First-principles data

We ran r2SCAN meta-GGA on 1/2[110](001) slip in cubic copper (space group Fm$\bar{3}$m, cubic) and found that its magnitude of the slip displacement vector is 2.528 Å.